DFT results

formula	system	functional	remark	initial-state Al 2p binding-energy shift from the perfect crystal (one atom 4.7 Å from the defect's centre) [eV]
AlN	(N_{i}–Sc_{Al}) defect complex, net charge -3 e	r²SCAN	such values missed their lab check, which had only other elements	-2.01